* cubic OsSi in Pm-3m, freestanding nanowire (growth direction [110], diameter 0.97 nm), 24 atoms per unit cell, composition Os12Si12, T = 300 K, transport along the wire axis: RPBE on rescaled r2SCAN geometries (remark: not checked against measurements) ballistic conductance (Fermi level shifted by -0.2 eV) 6.61 G₀, ballistic conductance (Fermi level shifted by -0.1 eV) 6.65 G₀, ballistic conductance (Fermi level shifted by +0.1 eV) 6.74 G₀, ballistic conductance (Fermi level shifted by +0.2 eV) 6.63 G₀